{"formula": "gaseous InH(NMe3)", "case": "name: hydrido(trimethylamine)indium", "xc": "G0W0@ωB97X-D3(BJ)//ωB97X-D3(BJ)", "remark": "not checked against measurements", "IE of occupied level 2, numbered from the top with degenerate levels merged [eV]": 9.5, "IE of occupied level 3, numbered from the top with degenerate levels merged [eV]": 11.8, "IE of occupied level 4, numbered from the top with degenerate levels merged [eV]": 13.6, "IE of occupied level 5, numbered from the top with degenerate levels merged [eV]": 13.9, "IE of occupied level 6, numbered from the top with degenerate levels merged [eV]": 14.7, "IE of occupied level 7, numbered from the top with degenerate levels merged [eV]": 16.6}
{"formula": "gaseous TeH(SiH3)", "case": "name: hydrido(silyl)tellurium", "xc": "G0W0@ωB97X-D3(BJ)//ωB97X-D3(BJ)", "remark": "not checked against measurements", "IE of occupied level 2, numbered from the top with degenerate levels merged [eV]": 10.6, "IE of occupied level 3, numbered from the top with degenerate levels merged [eV]": 12.3, "IE of occupied level 4, numbered from the top with degenerate levels merged [eV]": 13.0, "IE of occupied level 5, numbered from the top with degenerate levels merged [eV]": 13.3, "IE of occupied level 6, numbered from the top with degenerate levels merged [eV]": 17.7, "IE of occupied level 7, numbered from the top with degenerate levels merged [eV]": 20.2}
{"formula": "gaseous AlMe2(dmp)", "case": "name: (3-dimethylaminopropyl)dimethylaluminium", "xc": "G0W0@ωB97X-D3(BJ)//ωB97X-D3(BJ)", "remark": "not checked against measurements", "IE of occupied level 2, numbered from the top with degenerate levels merged [eV]": 9.2, "IE of occupied level 3, numbered from the top with degenerate levels merged [eV]": 10.4, "IE of occupied level 4, numbered from the top with degenerate levels merged [eV]": 11.8, "IE of occupied level 5, numbered from the top with degenerate levels merged [eV]": 11.9, "IE of occupied level 6, numbered from the top with degenerate levels merged [eV]": 12.6, "IE of occupied level 7, numbered from the top with degenerate levels merged [eV]": 12.9}
{"formula": "gaseous AlH2(iPr)", "case": "name: dihydrido(isopropyl)aluminium", "xc": "G0W0@ωB97X-D3(BJ)//ωB97X-D3(BJ)", "remark": "not checked against measurements", "IE of occupied level 2, numbered from the top with degenerate levels merged [eV]": 11.1, "IE of occupied level 3, numbered from the top with degenerate levels merged [eV]": 12.2, "IE of occupied level 4, numbered from the top with degenerate levels merged [eV]": 12.2, "IE of occupied level 5, numbered from the top with degenerate levels merged [eV]": 13.7, "IE of occupied level 6, numbered from the top with degenerate levels merged [eV]": 13.7, "IE of occupied level 7, numbered from the top with degenerate levels merged [eV]": 14.1}
{"formula": "gaseous Ga(SiMe3)Cl2", "case": "name: dichloro(trimethylsilyl)gallium", "xc": "G0W0@ωB97X-D3(BJ)//ωB97X-D3(BJ)", "remark": "not checked against measurements", "IE of occupied level 2, numbered from the top with degenerate levels merged [eV]": 11.1, "IE of occupied level 3, numbered from the top with degenerate levels merged [eV]": 11.4, "IE of occupied level 4, numbered from the top with degenerate levels merged [eV]": 11.6, "IE of occupied level 5, numbered from the top with degenerate levels merged [eV]": 11.9, "IE of occupied level 6, numbered from the top with degenerate levels merged [eV]": 12.6, "IE of occupied level 7, numbered from the top with degenerate levels merged [eV]": 14.1}
{"formula": "gaseous CdI2", "case": "name: cadmium diiodide", "xc": "G0W0@ωB97X-D3(BJ)//ωB97X-D3(BJ)", "remark": "not checked against measurements", "IE of occupied level 2, numbered from the top with degenerate levels merged [eV]": 10.2, "IE of occupied level 3, numbered from the top with degenerate levels merged [eV]": 10.8, "IE of occupied level 4, numbered from the top with degenerate levels merged [eV]": 12.1, "IE of occupied level 5, numbered from the top with degenerate levels merged [eV]": 18.7, "IE of occupied level 6, numbered from the top with degenerate levels merged [eV]": 19.2, "IE of occupied level 7, numbered from the top with degenerate levels merged [eV]": 20.9}
{"formula": "gaseous SnH3(OiPr)", "case": "name: trihydrido(isopropoxo)tin", "xc": "G0W0@ωB97X-D3(BJ)//ωB97X-D3(BJ)", "remark": "not checked against measurements", "IE of occupied level 2, numbered from the top with degenerate levels merged [eV]": 10.5, "IE of occupied level 3, numbered from the top with degenerate levels merged [eV]": 12.0, "IE of occupied level 4, numbered from the top with degenerate levels merged [eV]": 12.7, "IE of occupied level 5, numbered from the top with degenerate levels merged [eV]": 13.0, "IE of occupied level 6, numbered from the top with degenerate levels merged [eV]": 13.2, "IE of occupied level 7, numbered from the top with degenerate levels merged [eV]": 13.8}
{"formula": "gaseous XeF2", "case": "name: xenon difluoride", "xc": "G0W0@ωB97X-D3(BJ)//ωB97X-D3(BJ)", "remark": "not checked against measurements", "IE of occupied level 2, numbered from the top with degenerate levels merged [eV]": 13.7, "IE of occupied level 3, numbered from the top with degenerate levels merged [eV]": 14.7, "IE of occupied level 4, numbered from the top with degenerate levels merged [eV]": 16.0, "IE of occupied level 5, numbered from the top with degenerate levels merged [eV]": 17.8, "IE of occupied level 6, numbered from the top with degenerate levels merged [eV]": 26.5, "IE of occupied level 7, numbered from the top with degenerate levels merged [eV]": 35.9}
{"formula": "gaseous SbMe2Ph", "case": "name: dimethyl(phenyl)antimony", "xc": "G0W0@ωB97X-D3(BJ)//ωB97X-D3(BJ)", "remark": "not checked against measurements", "IE of occupied level 2, numbered from the top with degenerate levels merged [eV]": 9.1, "IE of occupied level 3, numbered from the top with degenerate levels merged [eV]": 10.3, "IE of occupied level 4, numbered from the top with degenerate levels merged [eV]": 10.7, "IE of occupied level 5, numbered from the top with degenerate levels merged [eV]": 12.2, "IE of occupied level 6, numbered from the top with degenerate levels merged [eV]": 12.6, "IE of occupied level 7, numbered from the top with degenerate levels merged [eV]": 13.2}
{"formula": "gaseous PbS2", "case": "name: lead disulfide", "xc": "G0W0@ωB97X-D3(BJ)//ωB97X-D3(BJ)", "remark": "not checked against measurements", "IE of occupied level 2, numbered from the top with degenerate levels merged [eV]": 10.7, "IE of occupied level 3, numbered from the top with degenerate levels merged [eV]": 11.6, "IE of occupied level 4, numbered from the top with degenerate levels merged [eV]": 15.7, "IE of occupied level 5, numbered from the top with degenerate levels merged [eV]": 21.2, "IE of occupied level 6, numbered from the top with degenerate levels merged [eV]": 22.0}
{"formula": "gaseous Sn(NEtMe)4", "case": "name: tetrakis(ethylmethylamido)tin", "xc": "G0W0@ωB97X-D3(BJ)//ωB97X-D3(BJ)", "remark": "not checked against measurements", "IE of occupied level 2, numbered from the top with degenerate levels merged [eV]": 8.0, "IE of occupied level 3, numbered from the top with degenerate levels merged [eV]": 8.6, "IE of occupied level 4, numbered from the top with degenerate levels merged [eV]": 10.9, "IE of occupied level 5, numbered from the top with degenerate levels merged [eV]": 11.3, "IE of occupied level 6, numbered from the top with degenerate levels merged [eV]": 12.1, "IE of occupied level 7, numbered from the top with degenerate levels merged [eV]": 12.3}
{"formula": "gaseous InCl2(hfac)", "case": "name: dichloro(hexafluoroacetylacetonato)indium", "xc": "G0W0@ωB97X-D3(BJ)//ωB97X-D3(BJ)", "remark": "not checked against measurements", "IE of occupied level 2, numbered from the top with degenerate levels merged [eV]": 11.9, "IE of occupied level 3, numbered from the top with degenerate levels merged [eV]": 11.9, "IE of occupied level 4, numbered from the top with degenerate levels merged [eV]": 12.0, "IE of occupied level 5, numbered from the top with degenerate levels merged [eV]": 12.3, "IE of occupied level 6, numbered from the top with degenerate levels merged [eV]": 13.0, "IE of occupied level 7, numbered from the top with degenerate levels merged [eV]": 13.2}
{"formula": "gaseous ZnEt(NCO)", "case": "name: ethyl(isocyanato)zinc", "xc": "G0W0@ωB97X-D3(BJ)//ωB97X-D3(BJ)", "remark": "not checked against measurements", "IE of occupied level 2, numbered from the top with degenerate levels merged [eV]": 10.6, "IE of occupied level 3, numbered from the top with degenerate levels merged [eV]": 12.9, "IE of occupied level 4, numbered from the top with degenerate levels merged [eV]": 13.3, "IE of occupied level 5, numbered from the top with degenerate levels merged [eV]": 14.9, "IE of occupied level 6, numbered from the top with degenerate levels merged [eV]": 15.1, "IE of occupied level 7, numbered from the top with degenerate levels merged [eV]": 15.1}
{"formula": "gaseous SnClI3", "case": "name: chlorotriiodotin", "xc": "G0W0@ωB97X-D3(BJ)//ωB97X-D3(BJ)", "remark": "not checked against measurements", "IE of occupied level 2, numbered from the top with degenerate levels merged [eV]": 10.6, "IE of occupied level 3, numbered from the top with degenerate levels merged [eV]": 11.6, "IE of occupied level 4, numbered from the top with degenerate levels merged [eV]": 12.7, "IE of occupied level 5, numbered from the top with degenerate levels merged [eV]": 13.1, "IE of occupied level 6, numbered from the top with degenerate levels merged [eV]": 16.3, "IE of occupied level 7, numbered from the top with degenerate levels merged [eV]": 21.5}
{"formula": "gaseous SbCl3(OMe2)", "case": "name: trichloro(dimethyl ether)antimony", "xc": "G0W0@ωB97X-D3(BJ)//ωB97X-D3(BJ)", "remark": "not checked against measurements", "IE of occupied level 2, numbered from the top with degenerate levels merged [eV]": 11.2, "IE of occupied level 3, numbered from the top with degenerate levels merged [eV]": 11.2, "IE of occupied level 4, numbered from the top with degenerate levels merged [eV]": 11.5, "IE of occupied level 5, numbered from the top with degenerate levels merged [eV]": 12.0, "IE of occupied level 6, numbered from the top with degenerate levels merged [eV]": 12.5, "IE of occupied level 7, numbered from the top with degenerate levels merged [eV]": 13.1}
{"formula": "gaseous SnH2(NCMe)", "case": "name: (acetonitrile)dihydridotin", "xc": "G0W0@ωB97X-D3(BJ)//ωB97X-D3(BJ)", "remark": "not checked against measurements", "IE of occupied level 2, numbered from the top with degenerate levels merged [eV]": 9.8, "IE of occupied level 3, numbered from the top with degenerate levels merged [eV]": 13.4, "IE of occupied level 4, numbered from the top with degenerate levels merged [eV]": 13.6, "IE of occupied level 5, numbered from the top with degenerate levels merged [eV]": 13.8, "IE of occupied level 6, numbered from the top with degenerate levels merged [eV]": 16.8, "IE of occupied level 7, numbered from the top with degenerate levels merged [eV]": 17.1}
{"formula": "gaseous GaHBr2", "case": "name: dibromohydridogallium", "xc": "G0W0@ωB97X-D3(BJ)//ωB97X-D3(BJ)", "remark": "not checked against measurements", "IE of occupied level 2, numbered from the top with degenerate levels merged [eV]": 11.0, "IE of occupied level 3, numbered from the top with degenerate levels merged [eV]": 11.0, "IE of occupied level 4, numbered from the top with degenerate levels merged [eV]": 11.6, "IE of occupied level 5, numbered from the top with degenerate levels merged [eV]": 12.4, "IE of occupied level 6, numbered from the top with degenerate levels merged [eV]": 12.7, "IE of occupied level 7, numbered from the top with degenerate levels merged [eV]": 15.9}
{"formula": "gaseous InMe2(OAc)", "case": "name: (acetato)dimethylindium", "xc": "G0W0@ωB97X-D3(BJ)//ωB97X-D3(BJ)", "remark": "not checked against measurements", "IE of occupied level 2, numbered from the top with degenerate levels merged [eV]": 10.5, "IE of occupied level 3, numbered from the top with degenerate levels merged [eV]": 10.7, "IE of occupied level 4, numbered from the top with degenerate levels merged [eV]": 11.0, "IE of occupied level 5, numbered from the top with degenerate levels merged [eV]": 13.2, "IE of occupied level 6, numbered from the top with degenerate levels merged [eV]": 13.6, "IE of occupied level 7, numbered from the top with degenerate levels merged [eV]": 14.0}
{"formula": "gaseous SnF4", "case": "name: tin tetrafluoride", "xc": "G0W0@ωB97X-D3(BJ)//ωB97X-D3(BJ)", "remark": "not checked against measurements", "IE of occupied level 2, numbered from the top with degenerate levels merged [eV]": 17.3, "IE of occupied level 3, numbered from the top with degenerate levels merged [eV]": 19.8, "IE of occupied level 4, numbered from the top with degenerate levels merged [eV]": 37.1}
{"formula": "gaseous Mg(OH)(OMe)", "case": "name: hydroxo(methoxo)magnesium", "xc": "G0W0@ωB97X-D3(BJ)//ωB97X-D3(BJ)", "remark": "not checked against measurements", "IE of occupied level 2, numbered from the top with degenerate levels merged [eV]": 11.1, "IE of occupied level 3, numbered from the top with degenerate levels merged [eV]": 14.9, "IE of occupied level 4, numbered from the top with degenerate levels merged [eV]": 14.9, "IE of occupied level 5, numbered from the top with degenerate levels merged [eV]": 16.2, "IE of occupied level 6, numbered from the top with degenerate levels merged [eV]": 21.5, "IE of occupied level 7, numbered from the top with degenerate levels merged [eV]": 29.5}
{"formula": "gaseous GaCpCl2", "case": "name: dichloro(cyclopentadienyl)gallium", "xc": "G0W0@ωB97X-D3(BJ)//ωB97X-D3(BJ)", "remark": "not checked against measurements", "IE of occupied level 2, numbered from the top with degenerate levels merged [eV]": 11.5, "IE of occupied level 3, numbered from the top with degenerate levels merged [eV]": 11.7, "IE of occupied level 4, numbered from the top with degenerate levels merged [eV]": 12.2, "IE of occupied level 5, numbered from the top with degenerate levels merged [eV]": 12.8, "IE of occupied level 6, numbered from the top with degenerate levels merged [eV]": 13.4, "IE of occupied level 7, numbered from the top with degenerate levels merged [eV]": 13.7}
{"formula": "gaseous Sb(NMe2)3", "case": "name: tris(dimethylamido)antimony", "xc": "G0W0@ωB97X-D3(BJ)//ωB97X-D3(BJ)", "remark": "not checked against measurements", "IE of occupied level 2, numbered from the top with degenerate levels merged [eV]": 7.9, "IE of occupied level 3, numbered from the top with degenerate levels merged [eV]": 8.8, "IE of occupied level 4, numbered from the top with degenerate levels merged [eV]": 9.9, "IE of occupied level 5, numbered from the top with degenerate levels merged [eV]": 11.3, "IE of occupied level 6, numbered from the top with degenerate levels merged [eV]": 11.7, "IE of occupied level 7, numbered from the top with degenerate levels merged [eV]": 12.7}
{"formula": "gaseous ZnCl(Me-amd)", "case": "name: chloro(N,N'-dimethylacetamidinato)zinc", "xc": "G0W0@ωB97X-D3(BJ)//ωB97X-D3(BJ)", "remark": "not checked against measurements", "IE of occupied level 2, numbered from the top with degenerate levels merged [eV]": 10.3, "IE of occupied level 3, numbered from the top with degenerate levels merged [eV]": 10.8, "IE of occupied level 4, numbered from the top with degenerate levels merged [eV]": 10.9, "IE of occupied level 5, numbered from the top with degenerate levels merged [eV]": 11.2, "IE of occupied level 6, numbered from the top with degenerate levels merged [eV]": 12.0, "IE of occupied level 7, numbered from the top with degenerate levels merged [eV]": 12.4}